Calculated properties

Task: estimate the DFT (r2SCAN) result for IrSbTe (No. 198).
Answer: reaction energy for Sb(s) loss 0.92 eV per Sb atom

Task: estimate the DFT (r2SCAN) result for LiGaGe-type lithium zinc antimonide.
Answer: reaction energy for Sb(s) loss 0.54 eV per Sb atom